intermetallic Co5Ag6Cu (P3m1) / PBE / DOS within ~0.4 eV of EF: 0.768 states/eV per atom / spin polarisation in the vicinity of the Fermi level: -61.05 % / largest atomic spin magnetic moment: 1.858 μ_B
RbAuSe (Cmcm), +2.4% biaxial strain in the (100) plane, other dimensions held / PW91 / CBM effective mass: 0.58 m₀